Computed values

At the r²SCAN+rVV10 level, rhombohedral NaScO2 in R-3m, No. 166 (on the lattice of NaYbO2) shows a hole mass (harmonic mean over directions) of 2.271 m_e.
According to r²SCAN, rhombohedral Sn3NO4F3 in R3, No. 146 (remark: doubtful) has a hole mass (harmonic mean over directions) of 3.434 m_e.
According to GGA-PBEsol, monoclinic Ag2CdCl4 in C2/m, No. 12 (remark: doubtful) has a hole mass (harmonic mean over directions) of 3.648 m_e.
According to LDA, tetragonal CBr4 in I-42m, No. 121 (at 1 GPa) has a hole mass (harmonic mean over directions) of 0.990 m_e.
At the GGA-PBEsol level, Li2MnSnS4 in Pc shows a hole mass (harmonic mean over directions) of 0.845 m_e and a largest spin moment on one atom of 4.046 μB.
According to r²SCAN+D3(BJ)-ATM, monoclinic C16H11BrO in P2_1/c, No. 14 (at 1 GPa) has a hole mass (harmonic mean over directions) of 3.568 m_e.
According to r²SCAN, Mg2SnSi2O8 in C2/m (on the lattice of Mg2SnGe2O8) (remark: doubtful) has a hole mass (harmonic mean over directions) of 2.685 m_e.
At the HSE level, CsMnCoCl6 in P312 (remark: doubtful) shows a hole mass (harmonic mean over directions) of 4.168 m_e.